1. parallel bilayer of H-WTe2 on ZrS2 sliding from AbC AbA to AbC BcB stacking, sites lettered from the bottom, anions in capitals, strained to a common lattice: HSE06-D3(BJ) on r2SCAN+rVV10 geometries (remark: not checked against measurements; rough, as the gap is nearly or fully closed) change in electrostatic potential difference across the slab (vacuum above minus vacuum below) -27.2 mV, switchable vertical polarization in 2D (half the absolute difference in areal dipole density between the two states) 0.121 pC/m
2. parallel bilayer of H-WTe2 on HfS2 sliding from AbC AbA to AbC BcB stacking, sites lettered from the bottom, anions in capitals, strained to a common lattice: r2SCAN+rVV10 (remark: not checked against measurements; rough, as the gap is nearly or fully closed) change in electrostatic potential difference across the slab (vacuum above minus vacuum below) -17.8 mV, switchable vertical polarization in 2D (half the absolute difference in areal dipole density between the two states) 0.079 pC/m, interlayer binding energy (in AbC AbA stacking) 19.33 meV/Å², sliding barrier (out of AbC AbA stacking) 17.05 meV per unit cell, sliding barrier per area (out of AbC AbA stacking) 1.534 meV/Å², sliding barrier (out of AbC BcB stacking) 11.32 meV per unit cell
3. an antiparallel bilayer of CdI2-type ZnBr2 on ZrS2 sliding from AbC AcB to AbC BaC stacking, sites lettered from the bottom, anions in capitals, strained to a common lattice: HSE06-D3(BJ) on r2SCAN+rVV10 geometries (remark: not checked against measurements) change in electrostatic potential difference across the slab (vacuum above minus vacuum below) -20.9 mV, switchable vertical polarization in 2D (half the absolute difference in areal dipole density between the two states) 0.092 pC/m
4. an antiparallel bilayer of GaSe-type InS on ZrSe2 sliding from AbC AccA to AbC BaaB stacking, sites lettered from the bottom, anions in capitals, strained to a common lattice: HSE06-D3(BJ) on r2SCAN+rVV10 geometries (remark: not checked against measurements) change in electrostatic potential difference across the slab (vacuum above minus vacuum below) -26.1 mV, switchable vertical polarization in 2D (half the absolute difference in areal dipole density between the two states) 0.115 pC/m
5. bilayer of GaSe-type GaInSe2 (Se-Ga-In-Se from the bottom) on ZrSe2 sliding from AbC AbbA to AbC BccB stacking, sites lettered from the bottom, anions in capitals, strained to a common lattice: HSE06-D3(BJ) on r2SCAN+rVV10 geometries (remark: not checked against measurements) change in electrostatic potential difference across the slab (vacuum above minus vacuum below) -20.0 mV, switchable vertical polarization in 2D (half the absolute difference in areal dipole density between the two states) 0.088 pC/m
6. bilayer In$_2$S$_3$ in the α-In$_2$Se$_3$ structure, fourfold sides pointing away from the interface, on the sliding path from AbBcA BaCcB to AbBcA CbAaC stacking, at -4% biaxial strain, sites lettered from the bottom, anions in capitals: HSE06-D3(BJ) on r2SCAN+rVV10 geometries (remark: not checked against measurements; a layer's own planes slip at some shifts, so it may keep its form only by symmetry) change in electrostatic potential difference across the slab (vacuum above minus vacuum below) -0.9 mV, switchable vertical polarization in 2D (half the absolute difference in areal dipole density between the two states) 0.004 pC/m
7. a parallel bilayer of H-WTe2 on SnS2 sliding from AbC AbA to AbC BcB stacking, sites lettered from the bottom, anions in capitals, strained to a common lattice: HSE06-D3(BJ) on r2SCAN+rVV10 geometries (remark: not checked against measurements; rough at this method's coarser settings) change in electrostatic potential difference across the slab (vacuum above minus vacuum below) 37.9 mV, switchable vertical polarization in 2D (half the absolute difference in areal dipole density between the two states) 0.168 pC/m